rev-vdW-DF2 predicts that dissociation of adsorbed H2O2 into 2 adsorbed OH on Mo(110) at a Cl precoverage of 8.9 nm⁻² (1.12 nm² of surface per periodic cell) (remark: the barrier may be too high, as the path starts above the reactants' lowest state; the layer rearranges into a higher form than its reference, and a lower one may exist; the saddle is mainly another motion than the bond's breaking) has an O···O distance in the TS, breaking bond of 1.46 Å, a transition-state imaginary-mode wavenumber with immobile slab atoms, sign dropped of 9 cm⁻¹, a transition-state net Bader charge of the adsorbate of -0.08 e and an E_ZPE(TS) − E_ZPE(IS) of 0.00 eV.
rev-vdW-DF2 predicts that O2(ads) → 2 O(ads) on the Ir(111) surface with a preadsorbed Me-amd coverage of 2.5 nm⁻² (1.61 nm² cell, Me-amd: N,N'-dimethylacetamidinate) has an O···O distance in the TS, breaking bond of 1.66 Å, a transition-state imaginary-mode wavenumber with immobile slab atoms, sign dropped of 357 cm⁻¹, a transition-state net Bader charge of the adsorbate of -0.98 e and an E_ZPE(TS) − E_ZPE(IS) of -0.03 eV.
rev-vdW-DF2 gives dissociation of adsorbed H2O2 into 2 adsorbed OH on Rh(111) at a Cl precoverage of 6.0 nm⁻² (1.01 nm² of surface per periodic cell) (remark: the saddle has no imaginary mode on a rigid slab; the saddle is mainly another motion than the bond's breaking) an O···O distance in the TS, breaking bond of 1.48 Å, a transition-state net Bader charge of the adsorbate of 0.04 e and an E_ZPE(TS) − E_ZPE(IS) of 0.02 eV.